{"compound": "hydrogenated amorphous carbon (a-C:H, 36 at.% H, C96H54 cell)", "system": "reaction C=C + HBr → C(Br)-CH of one molecule with one C=C bond, at one 1.34 Å bond picked as typical, with the attacked C bonded to 1 H and 2 C, and the double bond's other C to 3 C at angles of 113° and 127° to the bond, with the molecule beside it, before it reacts", "method": "r2SCAN+rVV10", "remark": "the glass is a bond-switching model", "net charge on the attacked C by Bader partitioning [e]": 0.05, "AIM charge on the double bond's other C [e]": -0.19, "Bader charge of the bromine from the molecule [e]": -0.16, "Bader effective charge of the H atom that undergoes transfer [e]": 0.15}